1. Au3InO6 in C2/m: r2SCAN magnetic moment per atom 0.00 μB/atom
2. kotulskite (PdTe) in P6_3/mmc: PBEsol magnetic moment per atom 0.00 μB/atom
3. As20 Ca1 Mg9 Si10 in I-4: r2SCAN magnetic moment per atom 0.00 μB/atom
4. Ga2 Te3 in Pnnm: r2SCAN+rVV10 magnetic moment per atom 0.00 μB/atom
5. Ba1 K2 O2 in P-3m1: r2SCAN magnetic moment per atom 0.00 μB/atom
6. Hf1 Mo1 O6 Ta1 in P2_1/c: r2SCAN+U+rVV10 magnetic moment per atom 0.00 μB/atom
7. Al3Mo8N16 in R-3m: r2SCAN magnetic moment per atom 0.00 μB/atom
8. Cd1 In2 S4 in Fd-3m: r2SCAN magnetic moment per atom 0.00 μB/atom